DFT results

Formula; System; Theory; Remark; Result
perovskite BaTiO3 with 1 Al for Ti and 1 Nb for Ti in 8 formula units; lowest arrangement found, stress-free, space group Cm, pseudocubic axes a ≤ b ≤ c, single domain at 0 K and fixed strain; DFT-LDA; "the same calculation in r2SCAN+rVV10 missed its lab check; the cell is polar, so this may be a frozen ferroelectric's response"; "mean static permittivity 94.8; static permittivity along a 89.7; static permittivity along b 97.3; static permittivity along c 97.3"
Ca-doped monoclinic Hf₀.₅Zr₀.₅O₂ (P21/c) with 3.12% of cation sites doped, charge-compensating O vacancies on 1.56% of O sites and uncompensated O vacancies on a further 1.56%; fully relaxed Zr₁₆Hf₁₅CaO₆₂ supercell, one special quasi-random structure; hybrid DFT (HSE06); not checked against measurements; "mean static permittivity (at fixed strain) 18.1; mean optical permittivity 4.49; lowest principal static permittivity (at fixed strain) 15.4; middle principal static permittivity (at fixed strain) 18.7; highest principal static permittivity (at fixed strain) 20.0"
P42/nmc tetragonal HfO₂, Na on 6.25% of cation sites, compensating O vacancies on 4.69% of O sites; fully relaxed Hf₃₀Na₂O₆₁ supercell, one special quasi-random structure; r2SCAN+rVV10; "this method missed its lab check; the tetragonal cell is distorted, and is tetragonal only on average"; "mean static permittivity (at fixed strain) 26.0; lowest principal static permittivity (at fixed strain) 22.7; middle principal static permittivity (at fixed strain) 23.6; highest principal static permittivity (at fixed strain) 31.9"
TiO₂ (anatase, 16 f.u.) with Ti partially replaced by 2 In and 1 W; energetically most favorable arrangement found, stress-free cell (C2), referred to ideal anatase axes with a ≤ b, mechanically clamped single-domain response at 0 K; DFT (PBEsol); "the same calculation in r2SCAN+rVV10 missed its lab check; the cell is polar, so this may be a frozen ferroelectric's response"; "mean static permittivity 45.5; static permittivity along a 55.6; static permittivity along b 55.6; static permittivity along c 25.2"
La-doped tetragonal HfO₂ (P42/nmc) with 12.5% cation-site substitution and 3.12% of O sites vacant for charge compensation, the dopants filling adjacent cation planes one by one normal to the polar-phase a axis; Hf₂₈La₄O₆₂ cell at its equilibrium lattice parameters; hybrid DFT (HSE06); "the same calculation in r2SCAN+rVV10 missed its lab check; the tetragonal cell is distorted, and is tetragonal only on average; linear only in small fields"; "mean static permittivity (at fixed strain) 29.0; lowest principal static permittivity (at fixed strain) 23.2; middle principal static permittivity (at fixed strain) 29.0; highest principal static permittivity (at fixed strain) 34.9"
HfO₂ in the tetragonal P42/nmc phase with 6.25% calcium and 12.5% tantalum substitution on the cation sublattice; fully relaxed Hf₂₆Ta₄Ca₂O₆₄ supercell, one special quasi-random structure; DFT (PBEsol); "the same calculation in r2SCAN+rVV10 missed its lab check; the tetragonal cell is distorted, and is tetragonal only on average"; "mean static permittivity (at fixed strain) 34.2; lowest principal static permittivity (at fixed strain) 18.7; middle principal static permittivity (at fixed strain) 36.7; highest principal static permittivity (at fixed strain) 47.3"
HfO₂ with the monoclinic P21/c structure and dual cation substitution by La (3.12%) and V (3.12%); fully relaxed Hf₃₀LaVO₆₄ supercell, one special quasi-random structure; DFT (PBEsol); -; "mean static permittivity (at fixed strain) 20.5; lowest principal static permittivity (at fixed strain) 16.2; middle principal static permittivity (at fixed strain) 21.6; highest principal static permittivity (at fixed strain) 23.6"
RP Ca₄Zr₃O₁₀; single-domain (001) film, -2% epitaxial strain, P21/c phase, parent Ruddlesden-Popper axes a ≤ b, T = 0 K, fixed strain; r2SCAN+rVV10 with PBEsol's Born charges and ε∞; "not checked against measurements; the Ruddlesden-Popper cell can't hold tilts that may lower it"; "mean static permittivity 28.4; static permittivity normal to the film 33.7; static permittivity along a 25.8; static permittivity along b 25.8; static permittivity along c 33.7"
Hf₀.₅Zr₀.₅O₂ with the monoclinic P21/c structure and 6.25% cationic substitution by Sn; in-plane lattice fixed to the polar phase's (111) plane at -2% biaxial strain, most stable orientation of this phase, one Hf₁₅Zr₁₅Sn₂O₆₄ special quasirandom structure; DFT (PBEsol); "not checked against measurements; the monoclinic phase is strongly distorted"; "mean static permittivity (at fixed strain) 21.6; static permittivity normal to the film (at fixed strain, with its long axis at about 55° to the film's normal, its twofold axis at about 55° to the film's normal and the normal within its acute angle) 20.8; mean optical permittivity 5.10; lowest principal static permittivity (at fixed strain) 16.0; middle principal static permittivity (at fixed strain) 21.2; highest principal static permittivity (at fixed strain) 27.5"
a (101) superlattice of rutile TiO2 and HfO2; 3 and 1 cation planes in turn, stress-free, space group P21/c, the ideal rutile cell's axes, single domain at 0 K and fixed strain; r2SCAN+rVV10 with PBEsol's Born charges and ε∞; "this method missed its lab check; the rutile cell can't hold a distortion that may lower it; functionals disagree on whether it's polar; undoped rutile TiO2 comes out much too soft"; "mean static permittivity 284; static permittivity normal to the layers 99.4; static permittivity along a 197; static permittivity along b 465; static permittivity along c 189"
tetragonal P42/nmc Hf₀.₅Zr₀.₅O₂ co-doped with Gd on 12.5% of cation sites and F on 6.25% of anion sites; fully relaxed Hf₁₄Zr₁₄Gd₄O₆₀F₄ supercell, one special quasi-random structure; r2SCAN+rVV10; this method missed its lab check; "mean static permittivity (at fixed strain) 38.1; lowest principal static permittivity (at fixed strain) 21.6; middle principal static permittivity (at fixed strain) 44.5; highest principal static permittivity (at fixed strain) 48.1"
perovskite SrTiO₃ with 2 Sr replaced by Nd and 2 Ti by Al in a supercell of 8 formula units; one quasi-random cell, stress-free, space group Cm, pseudocubic axes a ≤ b ≤ c, single domain at 0 K and fixed strain; r2SCAN+rVV10 with PBEsol's Born charges and ε∞; "this method missed its lab check; a very soft mode makes the permittivity uncertain along one axis; functionals disagree on whether it's polar; the cell is polar, so this may be a frozen ferroelectric's response; omits the quantum motion that keeps real SrTiO3 non-polar"; "mean static permittivity 184; static permittivity along a 325; static permittivity along b 114; static permittivity along c 114"
tetragonal (P42/nmc) HfO2 with Y on 3.12% of the cation sites and V on 3.12% of the cation sites; stress-free, one quasi-random Hf30YVO64 cell; DFT-LDA; "the same calculation in r2SCAN+rVV10 missed its lab check; the tetragonal cell is distorted, and is tetragonal only on average; the cell is held, and may deform if free; linear only in small fields"; "mean static permittivity (at fixed strain) 41.4; lowest principal static permittivity (at fixed strain) 20.4; middle principal static permittivity (at fixed strain) 40.6; highest principal static permittivity (at fixed strain) 63.3"
polar orthorhombic (Pca21) HfO2 with Y on 12.5% of the cation sites and Mo on 6.25% of the cation sites; stress-free, one quasi-random Hf26Y4Mo2O64 cell; r2SCAN+rVV10; -; "mean static permittivity (at fixed strain) 22.9; static permittivity along the long axis a (at fixed strain) 19.1; static permittivity along b (at fixed strain) 25.3; static permittivity along the polar axis c (at fixed strain) 24.2"
HfO₂ with the monoclinic P21/c structure and dual cation substitution by Sr (6.25%) and Ta (12.5%); fully relaxed Hf₂₆Ta₄Sr₂O₆₄ supercell, one special quasi-random structure; DFT-LDA; -; "mean static permittivity (at fixed strain) 18.6; lowest principal static permittivity (at fixed strain) 14.9; middle principal static permittivity (at fixed strain) 19.6; highest principal static permittivity (at fixed strain) 21.3"
P42/nmc tetragonal HfO₂, Lu on 6.25% of cation sites, compensating O vacancies on 1.56% of O sites; in-plane lattice fixed to the polar phase's (111) plane at 0% biaxial strain, most stable orientation of this phase, one Hf₃₀Lu₂O₆₃ special quasirandom structure; DFT (PBEsol); "the same calculation in r2SCAN+rVV10 missed its lab check; the tetragonal cell is distorted, and is tetragonal only on average"; "mean static permittivity (at fixed strain) 47.1; static permittivity normal to the film (at fixed strain, with its fourfold axis at about 55° to the film's normal) 40.4; lowest principal static permittivity (at fixed strain) 19.9; middle principal static permittivity (at fixed strain) 46.6; highest principal static permittivity (at fixed strain) 74.8"
tetragonal P42/nmc Hf₀.₅Zr₀.₅O₂ co-doped with Y on 6.25% of cation sites and H on 3.12% of anion sites; fully relaxed Hf₁₅Zr₁₅Y₂O₆₂H₂ supercell, one special quasi-random structure; r2SCAN+rVV10; "this method missed its lab check; functionals disagree widely"; "mean static permittivity (at fixed strain) 55.5; lowest principal static permittivity (at fixed strain) 19.6; middle principal static permittivity (at fixed strain) 62.6; highest principal static permittivity (at fixed strain) 84.4"
Hf₀.₅Zr₀.₅O₂ with the monoclinic P21/c structure and dual cation substitution by Si (3.12%) and Ce (3.12%); fully relaxed Hf₁₅Zr₁₅SiCeO₆₄ supercell, one special quasi-random structure; hybrid DFT (HSE06); -; "mean static permittivity (at fixed strain) 18.2; lowest principal static permittivity (at fixed strain) 15.5; middle principal static permittivity (at fixed strain) 18.5; highest principal static permittivity (at fixed strain) 20.5"